When Ge₃Si (P3m1, no. 156) ((0001) plane strained biaxially by -4.5%, remaining dimensions unchanged) is calculated with Tersoff (force field), the E_strain is 63.06 meV/atom and the ⟨σ∥⟩ (tension positive) is -11.29 GPa.
We ran MACE-MPA-0+D3(BJ) (machine-learned potential) on ZrS₂ (zirconium disulfide) (P2₁/c, no. 14) (-2.4% biaxial strain parallel to (001)) and found that its E_strain is 10.69 meV/atom and its ⟨σ∥⟩ (tension positive) is -3.624 GPa.